PBEsol+DMFT predicts that Co2Ni2Cu3 [Imm2] ([001] axis strained uniaxially by -1.5%) has a calculated VBM–CBM gap of 0.0 eV. MS1 gives AuSbO2 [R-3m] ((0001) in-plane biaxial strain of -2%) (remark: doubtful: the gap is so narrow that the bands may be crossed or inverted) a calculated VBM–CBM gap of 0.0 eV. GAM predicts that V3Se4Te2 [P3m1] (FM state) has a calculated VBM–CBM gap of 0.0 eV. rev-vdW-DF2 gives Pt5Ag3 [Amm2] a calculated VBM–CBM gap of 0.0 eV. r²SCAN predicts that Ba3NbFe2S9 [P-3m1] (under an applied pressure of 2 GPa) has a calculated VBM–CBM gap of 0.0 eV. r2SCAN+SOC gives PbSnZnS3 [I4mm] (remark: doubtful: the gap is so narrow that the bands may be crossed or inverted) a calculated VBM–CBM gap of 0.1 eV. HSE gives BaCaMnZn2As2O2 [I4mm] a calculated VBM–CBM gap of 0.0 eV. HSE gives La2ScTe [Cmme] (using the La2BiTe cell parameters) a calculated VBM–CBM gap of 0.0 eV. HSE gives BaCaAg2As2 [P-3m1] a calculated VBM–CBM gap of 0.5 eV. HSEsol gives URuB4 [Cmmm] ([001] axis strained uniaxially by +1%) a calculated VBM–CBM gap of 0.0 eV. r2SCAN+rVV10 predicts that Zr2NiGeSi [C2/m] ((001) in-plane biaxial strain of +2.4%) has a calculated VBM–CBM gap of 0.0 eV. HSE gives HfGeN2O [Cc] (-1% biaxial strain in the (001) plane) a calculated VBM–CBM gap of 4.9 eV.